Simulation summary

Task: estimate the HSE06 result for interstitial Hf in diamond cubic Si (space group Fd-3m) (net spin 3 μB at charge +1 and 2 μB at charge 0) (remark: the spin is unsure).
Answer: ΔQ (+1/0) 0.80 amu^½ Å and peak atomic displacement for the +1/0 charge-state pair 0.04 Å

Q: What does HSE06 give for interstitial Rh (Rh<sub>i</sub>) in monoclinic HfO<sub>2</sub> (total magnetic moment 1 μB for q = +2 and 0 μB for q = +1)?
A: The ΔQ (+2/+1) is 2.44 amu^½ Å and the peak atomic displacement for the +2/+1 charge-state pair is 0.16 Å.

Q: What does DD-r²SCAN give for a carbon divacancy (Vac<sub>C</sub>–Vac<sub>C</sub>) in 4H-SiC (C(h) and C(k) sites, total magnetization 1 μ_B (q = +3) and 0 μ_B (q = +2)) (remark: the pair isn't bound at some charges)?
A: The ΔQ (+3/+2) is 4.18 amu^½ Å and the peak atomic displacement for the +3/+2 charge-state pair is 0.66 Å.

Task: estimate the HISS result for Pt substituting for Si (Pt<sub>Si</sub>) in β-Si<sub>3</sub>N<sub>4</sub> (total magnetic moment 1 μB for q = +1 and 0 μB for q = 0).
Answer: ΔQ (+1/0) 1.54 amu^½ Å and peak atomic displacement for the +1/0 charge-state pair 0.09 Å